Calculated properties

| Formula | Symmetry | Case | Functional | Remark | Result |
|---|---|---|---|---|---|
| In4P3Sb | Amm2 | -1.2% uniaxial strain along [010] | PBE | - | strain energy 0.969 meV atom⁻¹; uniaxial tensile stress (negative in compression) -0.891 GPa |
| InGaN2 | P3m1 | +1.5% biaxial strain in the (0001) plane | r²SCAN | - | strain energy 5.545 meV atom⁻¹; mean biaxial stress (tension positive) 4.443 GPa |
| GaInNAs | P3m1, #156 | +3.6% uniaxial strain along [1-100] | WC | doubtful: it includes the strain energy of another functional's geometry | strain energy 2.907 meV atom⁻¹ |
| Zn5CdS5Se | P3m1, #156 | -1% biaxial strain in the (11-20) plane | PBE | - | strain energy 1.685 meV atom⁻¹; mean biaxial stress (tension positive) -1.152 GPa |
| Ta3S5Te | - | 2D sheet, +2% biaxial strain in its plane | PET-OMat-S (machine-learned potential) | - | strain energy 8.006 meV atom⁻¹; mean in-plane 2D stress (positive = tensile) 1.801 N/m |
| cadmium mercury telluride (Cd4HgTe5) | R3m, #160 | -0.8% biaxial strain in the (0001) plane | PBEsol | - | strain energy 1.152 meV atom⁻¹; mean biaxial stress (tension positive) -0.594 GPa |
| MgCuZn intermetallic | Imma, #74 | +3% uniaxial strain along [100], other dimensions held | PBEsol | doubtful | strain energy 6.736 meV atom⁻¹ |
| AlBN2 | R3m | -0.5% uniaxial strain along [0001] | LDA | - | strain energy 0.418 meV atom⁻¹; uniaxial tensile stress (negative in compression) -3.359 GPa |
| β-tin(II) selenide | Cmcm, #63 | +0.75% biaxial strain in the (010) plane | rev-vdW-DF2 | - | strain energy 1.091 meV atom⁻¹; mean biaxial stress (tension positive) 0.890 GPa |
| WS2 | P63/mmc | +3.6% biaxial strain in the (0001) plane | PBE+D3(BJ) | - | strain energy 39.01 meV atom⁻¹; mean biaxial stress (tension positive) 9.596 GPa |
| Sn8Pb2Se5Te5 | Cm, #8 | -1.6% biaxial strain in the (001) plane | PET-MAD-S 1.6 (machine-learned potential) | - | strain energy 2.887 meV atom⁻¹; mean biaxial stress (tension positive) -0.963 GPa |
| copper manganese gallium selenide (Cu2MnGaSe4) | I-4, #82 | -0.5% uniaxial strain along [001] | MACE-MPA-0 (machine-learned potential) | - | strain energy 0.053 meV atom⁻¹; uniaxial tensile stress (negative in compression) -0.150 GPa |